DFT results

| compound | system | theory | remark | E_mix (reference: SrBi2O4 and BaBi2O4 sheets of the same type) [meV/atom] |
|---|---|---|---|---|
| ordered Ba0.5Sr0.5Bi2O4 | two-dimensional (2D) nanosheet | rSCAN | doubtful: it includes the strain energy of another functional's geometry | 4.971 |